| formula | symmetry | theory | result |
|---|---|---|---|
| MnNi3GaSi | Pmma | DFT-PBE | lattice constant a 5.062 Å; lattice constant b 4.014 Å; lattice constant c 6.941 Å |
| ordered Na$_{0.5}$Li$_{0.5}$Ta$_{0.5}$Nb$_{0.5}$S$_{3}$ | R3, no. 146 | DFT-PBEsol | formation energy -0.94 eV per atom |